First-principles data

Pb₂SnHf₃O₉ (Cmmm) by mTASK => median optical transition energy E_med 7.713 eV
ZrSeTe (I2₁2₁2₁), uniaxial [010] strain of +0.5% by r2SCAN => median optical transition energy E_med 3.832 eV
bismuth orthotantalate (Cmcm) by PBEsol => median optical transition energy E_med 6.975 eV
YInCl₆ (C2) by r2SCAN+D3(BJ) => median optical transition energy E_med 9.209 eV
CaPbAl2O5 (Cm) by MGGAC => median optical transition energy E_med 7.933 eV
monoclinic Cu2GeS3 (Cc) by HSE12s => median optical transition energy E_med 5.068 eV
CsCaSbCl6 (P312) by MGGAC => median optical transition energy E_med 8.867 eV
RbAlS₂ (Ama2) by r2SCAN => median optical transition energy E_med 7.799 eV, energy difference ΔE with respect to the Immm phase 3.65 meV per atom
Ba4O2TeSe (Amm2) by r2SCAN => median optical transition energy E_med 5.963 eV
SnZnGe₂O₆ (R3) by rev-vdW-DF2 => median optical transition energy E_med 7.232 eV
chalcopyrite-type zinc tin diphosphide, (001)-plane biaxial strain: -1% by PBEsol => median optical transition energy E_med 3.786 eV, E(ε) − E(0) 1.621 meV per atom, mean in-plane stress σ∥ (positive = tensile) -1.125 GPa
C₂H₃AuClN (P2₁/m) by TASK => median optical transition energy E_med 9.882 eV
cobalt trichloride (P-31m) by AK13 => median optical transition energy E_med 4.053 eV
CsSrBi (P4/nmm), at 1 GPa by HSE06+BSE => median optical transition energy E_med 3.092 eV
tetragonal BiOBr (P4/nmm), -4.5% biaxial strain in the (001) plane, other dimensions held by LDA => median optical transition energy E_med 5.561 eV, harmonic average of the effective mass of holes over crystal directions 0.975 m0
CsKTeF₆ (P312) by r2SCAN => median optical transition energy E_med 9.260 eV
silver indium ditelluride (P2₁) by B1WC => median optical transition energy E_med 4.089 eV
CaCdC₂O₆ (R-3) by r2SCAN => median optical transition energy E_med 11.09 eV
K3Ag3SbAs (R3m) by r2SCAN => median optical transition energy E_med 3.194 eV
LaHfSbO₆ (P312), (11-20)-plane biaxial strain: -1% by PBEsol => median optical transition energy E_med 8.511 eV, E(ε) − E(0) 1.866 meV per atom, mean in-plane stress σ∥ (positive = tensile) -1.919 GPa
Ca₅Bi₂O₂ (P4/mmm), (001) plane strained biaxially by +3.6%, remaining dimensions unchanged by G0W0+BSE => median optical transition energy E_med 4.345 eV
Pb3CdSe4 (I4/mmm) by r2SCAN => median optical transition energy E_med 2.937 eV
CuCNTe (P6₃mc) by HSE06+BSE => median optical transition energy E_med 4.555 eV
Ba₂La₂O₅ (P2₁/c) by PBEsol => median optical transition energy E_med 7.849 eV
Sr8SnPbO12 (R-3), +2% uniaxial strain along [11-20] by PBEsol => median optical transition energy E_med 7.851 eV, E(ε) − E(0) 1.784 meV per atom, σ_uniaxial (tensile > 0) 1.916 GPa
K₂TlPO₄ (Imm2) by PBEsol => median optical transition energy E_med 8.519 eV
SrAu2GeO4 (I222) by r2SCAN => median optical transition energy E_med 6.147 eV
gamma-trisilicon tetranitride (Fd-3m), (111)-plane biaxial strain: +1.5% by r2SCAN => median optical transition energy E_med 10.78 eV, E(ε) − E(0) 9.365 meV per atom, mean in-plane stress σ∥ (positive = tensile) 12.18 GPa
Sr₂Ca₂AsBiO (I4mm), (110)-plane biaxial strain: +3% by r2SCAN => median optical transition energy E_med 3.945 eV, E(ε) − E(0) 15.37 meV per atom, mean in-plane stress σ∥ (positive = tensile) 2.954 GPa
ScAl₆GaN₈ (P3m1), uniaxial [0001] strain of +3.6% by PBEsol => median optical transition energy E_med 7.554 eV, E(ε) − E(0) 12.87 meV per atom, σ_uniaxial (tensile > 0) 10.78 GPa
Cd₂Bi₂O₇ (C2/m) by r2SCAN => median optical transition energy E_med 3.150 eV
KAlSe₂ (I4/mcm), (001)-plane biaxial strain: +1.2% by revTPSS => median optical transition energy E_med 6.154 eV, E(ε) − E(0) 1.171 meV per atom, mean in-plane stress σ∥ (positive = tensile) 0.601 GPa